We ran r2SCAN meta-GGA on cleavage on the (10-10) plane of Ti2AlC (P63/mmc) (MAX-phase structure, a corrugated cut whose sides interlock by 0.88 Å, with Al outermost on both sides) (remark: not checked against measurements; r2SCAN probably overstates the clean faces' magnetism; this cut was chosen for its relaxed work, and a flat one may break fewer bonds) and found that its rigid decohesion energy (sum over both surfaces, no relaxation) is 4.41 J/m², its maximum traction under rigid separation is 31.1 GPa, its critical opening δc at peak cohesive stress is 0.56 Å and its rigid W_sep per broken bond is 0.96 eV.
When mode I cleavage on (0001) in InGaZnO₄ (R3m, No. 160) (cation-ordered R3m phase, cleaved between planes 1.96 Å apart, O-terminated on one side and Ga+O-terminated on the other) is calculated with r2SCAN meta-GGA (remark: not checked against measurements; may depend on the slab's thickness), the rigid decohesion energy (sum over both surfaces, no relaxation) is 4.36 J/m² and the rigid W_sep per broken bond is 2.59 eV.
We ran r2SCAN meta-GGA on mode I cleavage on (111) in CoAl (Pm3̄m, No. 221) (cleavage between adjacent Al and Co planes spaced 0.81 Å apart) (remark: not checked against measurements; alternating moments, which are left out, would lower it) and found that its rigid decohesion energy (sum over both surfaces, no relaxation) is 6.37 J/m², its maximum traction under rigid separation is 39.5 GPa, its critical opening δc at peak cohesive stress is 0.6 Å and its rigid W_sep per broken bond is 0.46 eV.